DFT results

When Pd<sub>5</sub>GeP (P4/mmm) is calculated with r2SCAN, the theoretical density is 10.13 g/cc, the mean distance to the closest neighbouring atom is 2.509 Å, the lattice parameter a is 3.895 Å, the length of lattice vector c is 6.871 Å and the mean bond length between the Ge site and its 12 nearest neighbours is 2.785 Å.

We ran r2SCAN on Ga4Al2BSb7 (R3m) and found that its theoretical density is 5.157 g/cc, its mean distance to the closest neighbouring atom is 2.576 Å, its lattice parameter a is 4.265 Å, its length of lattice vector c is 73.35 Å and its average Sb-site bond length (first coordination sphere) is 2.614 Å.

When BaCaSnO<sub>4</sub> (Cmcm) is calculated with HSE06, the theoretical density is 5.679 g/cc, the mean distance to the closest neighbouring atom is 2.144 Å, the lattice parameter a is 5.771 Å, the lattice constant b is 12.63 Å, the length of lattice vector c is 5.779 Å and the mean bond length between the Ca site and its 9 nearest neighbours is 2.768 Å.

When Al<sub>8</sub>PAs<sub>7</sub> (R3m) is calculated with r2SCAN, the theoretical density is 3.545 g/cc, the mean distance to the closest neighbouring atom is 2.440 Å, the lattice parameter a is 3.997 Å, the length of lattice vector c is 78.33 Å and the mean bond length between the Al site and its 4 nearest neighbours is 2.448 Å.